reaction MoCp(CO)2(NO)* → Mo(CO)2(NO)* + (Cp)* on Mo(110) precovered with 1.7 (Cp) per nm², surface cell area 1.75 nm²
functional: harmonic transition-state theory on r2SCAN+rVV10//rev-vdW-DF2
remark: the same calculation in rev-vdW-DF2 missed its lab check on clean surfaces' barriers; the barrier may be too high, as the path starts above the reactants' lowest state; may be too fast, as any rise to the separated fragments isn't counted
decadic logarithm of the reactive sticking coefficient at 300 °C in the absence of blocking by the layer: 0.0

reaction Ru(PhEt)(chd)* → Ru(cyclo[CH2CHCHCHCHCH])(PhEt)* + H* on Ru(0001) precovered with 7.5 O per nm², 1.59 nm² cell, PhEt: ethylbenzene, chd: 1,3-cyclohexadiene
functional: harmonic transition-state theory on r2SCAN+rVV10//rev-vdW-DF2
remark: the same calculation in rev-vdW-DF2 missed its lab check on clean surfaces' barriers; any barrier to entering the layer is left out; may be too fast, as any rise to the separated fragments isn't counted
decadic logarithm of the reactive sticking coefficient at 300 °C in the absence of blocking by the layer: 0.0

reaction Cu(hfac)2* → Cu(CF3C(O)CC(CF3)O)(hfac)* + H* on Al-terminated θ-CuAl2(001) precovered with 0.5 hfac per nm², 1.83 nm² cell, hfac: hexafluoroacetylacetonate
functional: harmonic transition-state theory on RPBE//rev-vdW-DF2
remark: the surface itself rearranges; may be too fast, as any rise to the separated fragments isn't counted
decadic logarithm of the reactive sticking coefficient at 300 °C in the absence of blocking by the layer: -3.9

elementary step AlH2(CH3)* → AlH(CH3)* + H* at the Al/Ir-terminated (110) surface of IrAl
functional: harmonic transition-state theory on r2SCAN+rVV10//rev-vdW-DF2
remark: the same calculation in rev-vdW-DF2 missed its lab check on barriers
log10 of the reactive sticking coefficient at 300 °C: 0.0

O2* → 2 O* on CO-precovered Rh(111) (6.0 CO/nm²), surface cell area 1.01 nm²
functional: harmonic transition-state theory on RPBE//rev-vdW-DF2
remark: any barrier to entering the layer is left out
decadic logarithm of the reactive sticking coefficient at 300 °C in the absence of blocking by the layer: -0.1

N2H4(ad) → 2 NH2(ad) on Ir(111) (NH precoverage: 7.8 nm⁻²), surface cell area 1.03 nm²
functional: harmonic transition-state theory on rev-vdW-DF2
remark: this method missed its lab check on clean surfaces' barriers; the barrier may be too high, as the path starts above the reactants' lowest state; the layer rearranges into a higher form than its reference, and a lower one may exist; any barrier to entering the layer is left out
decadic logarithm of the reactive sticking coefficient at 300 °C in the absence of blocking by the layer: -2.6

reaction Ni(iPr-amd)2* → Ni(CH3CH(CH3)NC(CH3)NC(CH3)CH3)(iPr-amd)* + H* on Al/Ni-terminated NiAl(110) precovered with 21.9 Ni per nm², 1.64 nm² cell, iPr-amd: N,N'-diisopropylacetamidinate
functional: harmonic transition-state theory on RPBE//rev-vdW-DF2
remark: the barrier may be far too high, as the path may not begin at the reactant's lowest pose; the surface itself rearranges; may be too fast, as any rise to the separated fragments isn't counted
log10 of the reactive sticking coefficient at 300 °C: -18.4

Si3H8* dissociation to SiH3SiH2* and SiH3* on the mixed Ni/Si termination of NiSi(010) (b < a < c setting)
functional: harmonic transition-state theory on RPBE//rev-vdW-DF2
log10 of the reactive sticking coefficient at 300 °C: -9.5

MoOCl4* → MoCl4* + O* on Mo-precovered, Si-terminated tetragonal MoSi2(112) (19.4 Mo/nm²), surface cell area 1.24 nm²
functional: harmonic transition-state theory on optB88-vdW//rev-vdW-DF2
remark: the same calculation in rev-vdW-DF2 missed its lab check on clean surfaces' barriers; the barrier may be far too high, as the path may not begin at the reactant's lowest pose; the surface itself rearranges; the layer rearranges into a lower form than its reference; only an estimate, as no saddle converged; may be too fast, as any rise to the separated fragments isn't counted
log10 of the reactive sticking coefficient at 300 °C: 0.0

elementary step SiCl2* → SiCl* + Cl* on the Si termination of C54-TiSi2(111) at 17.6 nm⁻² Si precoverage, surface cell area 1.36 nm²
functional: harmonic transition-state theory on RPBE//rev-vdW-DF2
remark: the layer has a lower arrangement that the search missed; the surface itself rearranges; the layer rearranges into a lower form than its reference; the search may have missed a lower arrangement of the layer
log10 of the reactive sticking coefficient at 300 °C: 0.0